r²SCAN run on Sc5ZrRu6 (Immm, no. 71) finished: mean interband ε″ (800–2500 nm) = 11
GW (G0W0 from r2SCAN) run on Ba3PtO4 (I4/mmm, no. 139) finished: calculated energy band gap = 3.21 eV
r²SCAN run on Zr3MnN (Cmcm, no. 63) finished: magnitude of C_Q(N) = 0.190 MHz, position of the highest-frequency peak in the nitrogen NQR spectrum = 0.171 MHz
r²SCAN run on MgRuSn (I4mm, no. 107) finished: real permittivity ε′ at 633 nm = 31, imaginary dielectric function ε_2(633 nm) = 25
r2SCAN+rVV10 run on Cs2TlScS4 (Fddd, no. 70) finished: electric field gradient V_zz at Cs = 6.17 ×10²¹ V/m², asymmetry parameter η of the Cs EFG tensor = 0.18, magnitude of C_Q(Cs) = 0.511 MHz, position of the highest-frequency peak in the cesium NQR spectrum = 0.109 MHz, electric field gradient V_zz at Tl = -16.0 ×10²¹ V/m², asymmetry parameter η of the Tl EFG tensor = 0.32
r2SCAN+U run on GaCrF5 (C2/c) finished: effective mass of electrons = 1.50 m0
r2SCAN+U+rVV10 run on SnV3Br8 (R-3m, no. 166) finished: average Bader charge of Sn = 1.18 e, average Bader charge of V = 1.35 e, average Bader charge of Br = -0.65 e
r²SCAN run on Zr6CoPd2 (P-62m, no. 189) finished: shear modulus = 29.8 GPa, elastic modulus (E) = 82.7 GPa, Poisson's coefficient ν = 0.39, mass density = 7.72 g/cc, bulk modulus = 121 GPa, A_U = 0.27